crystal, space group, case, method, remark, calculated band gap [eV]
CsCu2BiCl6, R-3, -2% uniaxial strain along [0001], RS-DDH, -, 4.5
Al2PbS4, I422, -, HISS, -, 3.4
ordered Hf0.2Ti0.8S2, C2/m, -, rVV10, doubtful: the gap is so narrow that the bands may be crossed or inverted, 0.1
calcium tellurate (CaTeO4), P2/c, cell parameters taken from CaWO4, GW (G0W0@HSE06), -, 5.3
Al2YZn3, P6/mmm, -, r2SCAN+SOC, -, 0.0
AgLaLi2P2, P-3m1, -, MGGAC, -, 0.9
Pb5S4Se2Sn, P-3m1, +2.4% biaxial (11-20) strain at constant perpendicular cell length, DFT-r2SCAN, -, 0.5
AlPt3, Pm-3m, -0.8% (110) biaxial strain, DFT-HSE06, -, 0.0